Computed values

* c-indium oxide, Mo-on-In substitution (Mo(In)), charge +2, spin 1/2, on the In site with 6 O at a mean 2.19 Å, about C2 symmetry, nucleus: In with 6 O at 2.10 to 2.44 Å, 3.44 Å from the atom with the most spin, mean of 2 alike: r2SCAN on HSE06 geometries C_Q(¹¹⁵In) -88.0 MHz, N↑ − N↓ in the atom's Voronoi cell 0.002 electrons